Calculated properties

Within r2SCAN+rVV10, a surface Ir atom (bonded to 9 Ir, and to Cl of the adsorbate; level with the adsorbate-free surface's top heavy atom; one of 6 alike) beside reacted Cl2 (split into 2 × Cl (on Ir)) on clean Ir(111) surface (at a coverage of 0.98/nm²) (remark: other products may be lower) is found to have a minimum Ir–Ir bond length of 2.63 Å, a longest Ir–Ir bond length of 2.79 Å and a distance from surface Ir to the bonded Cl atom of the adsorbate of 2.48 Å.